Computed values

Calculations on HfNiGa in P6̄2m, no. 189 with SCAN yield an electronic density of states near the Fermi level (within about 0.2 eV) of 0.281 states/eV per atom.